- dimerized Si(100) slab (2×1 reconstruction, one terminal H per dimer atom), band of the symmetric Si-Cl stretch of Cl bonded to Si (mixed with the Si-Si stretch of Si bonded to C, two Cl and Si; one mode per cell) at the reacting site after the step Si-H* + Si(nPr)Cl3 → Si-Si(nPr)Cl2* + HCl, lateral cell size 1.2 nm²: PBEsol (remark: not checked against measurements; the product may have lower forms; rough, from few k-points) infrared intensity (per cell, summed over both in-plane directions) 9.3 km/mol
- OH-terminated amorphous SiO2 (4.1 OH nm⁻²), band of the twist of CH2 bonded to two C (one mode per cell) at the reacting site after the step O-H* + Si(nPr)Cl3 → O-Si(nPr)Cl2* + HCl, lateral cell size 1.5 nm²: PBEsol (remark: not checked against measurements; one small patch, and a learned potential made the glass; the product may have lower forms; rough, from few k-points) infrared intensity (per cell, summed over both in-plane directions) 0.1 km/mol